When Co2In3AgCu4 [Amm2] is calculated with MACE-MPA-0 (machine-learned potential) (remark: doubtful: the cell and its end members may not have kept one structure), the energy of mixing from CoAg2Cu2 and CoIn2Cu2 in the I4/mmm structure is -12.57 meV/atom.